Simulation summary

scalar-relativistic LDA gives an isolated pair of neutral Lu atoms (lowest electronic state found, head-on collision, by centre-of-mass energy) (remark: not checked against measurements) a classical turning point at 1 eV of 2.083 Å, a classical turning point at 3 eV of 1.923 Å, a classical turning point at 10 eV of 1.689 Å, a classical turning point at 30 eV of 1.448 Å, a classical turning point at 100 eV of 1.186 Å and a classical turning point at 300 eV of 0.964 Å. scalar-relativistic CCSD(T) gives an isolated neutral Cr–Y atom pair (head-on approach along the lowest potential curve found, at the stated c.m. energy) (remark: not checked against measurements; a point of its curve is missing) a classical turning point at 10 eV of 1.488 Å.